DFT results

According to hybrid DFT (HSE06), Cu3SbSe4 [Pmm2] has a calculated bandgap of 0.00 eV. As measured, Cu3SbSe4 (stannite type, I-42m) has a band gap of 0.3 eV (298 K). According to OFR2, MnCu2Al Heusler alloy [Fm-3m] has a calculated bandgap of 0.00 eV. In experiments on it, the band gap is 0 eV (Heusler, metallic, no gap). At the hybrid DFT (HSE06) level, intermetallic YScCu2(110) [P4/mmm] (4.7 Å film) shows a calculated bandgap of 0.00 eV. At the HISS level, intermetallic BaMg2Au(11-20) [R3m] (9.6 Å film) shows a calculated bandgap of 0.00 eV. At the hybrid DFT (HSE06) level, intermetallic Y2ZnIn [Fm-3m] shows a calculated bandgap of 0.00 eV. According to hybrid DFT (HSE06), the (001) surface of Ta5NbMo6 [Immm] (6.8 Å film) has a calculated bandgap of 0.00 eV. According to r²SCAN+SOC, intermetallic Zr2Sn(001) [Pnma] (4.6 Å film) has a calculated bandgap of 0.00 eV. According to hybrid DFT (HSE06), Pd4Ni2Ge2Si(010) [Amm2] (5.4 Å film) has a calculated bandgap of 0.00 eV. At the DFT-PBEsol level, intermetallic Ta3NbZn4 [I4mm] shows a calculated bandgap of 0.00 eV. According to hybrid DFT (HSE06), lead sesquioxide(11-20) [R-3] (11.5 Å film) has a calculated bandgap of 2.07 eV. At the hybrid DFT (HSE06) level, LaYSc2O6 [Pmn21] shows a calculated bandgap of 6.12 eV. According to LDA (VWN), sodium lithium lanthanum phosphide (NaLi2LaP2) [P-3m1] has a calculated bandgap of 0.70 eV. At the rev-vdW-DF2 level, intermetallic CaCu2Al(11-20) [R3m] (4.2 Å film) shows a calculated bandgap of 0.00 eV. At the DFT (r2SCAN) level, CeNi2Si2 [I4/mmm] shows a calculated bandgap of 0.00 eV. Experimentally, it has a band gap of 0 eV (a metal, no gap). According to r²SCAN+rVV10, ruthenium iron phosphide (RuFeP2) [Pmc21] has a calculated bandgap of 0.00 eV. At the HISS level, the (101) surface of titanium antimonide (Ti3Sb) [I4/mcm] (7.0 Å film) shows a calculated bandgap of 0.00 eV. In the lab, bulk Ti3Sb (phase not stated) shows a band gap of 0 eV (a metal, no gap). At the HSE03 level, intermetallic Sc3Zn4Al2(001) [C2/m] (14.5 Å film) shows a calculated bandgap of 0.00 eV. According to DFT (LDA), the (11-20) surface of Hf2Ni4ZnAl [P-3m1] (10.1 Å film) has a calculated bandgap of 0.00 eV. At the vdW-DF2 level, Nb4GeC2Sb(11-20) [P-6m2] (6.5 Å film) shows a calculated bandgap of 0.00 eV. According to hybrid DFT (HSE06), the (001) surface of RhIn4 [P4/mmm] (17.9 Å film) has a calculated bandgap of 0.00 eV. At the HISS level, the (100) surface of Nb3MoCN2 [Immm] (6.5 Å film) shows a calculated bandgap of 0.00 eV. According to WC, Ba2CaCu2ZnO6(101) [P4/mmm] (3.7 Å film) has a calculated bandgap of 0.00 eV. At the optPBE-vdW level, Ga4P3Sb(100) [I-42m] (11.2 Å film) shows a calculated bandgap of 0.24 eV. According to BEEF-vdW, intermetallic TaMnPt6 [P4/mmm] has a calculated bandgap of 0.00 eV.